LDA run on In₂AlAs₃ (100) [I-4m2, No. 119], 4.3 Å film (remark: doubtful: it includes the strain energy of another functional's geometry) finished: surface energy σ = 0.60 J/m^2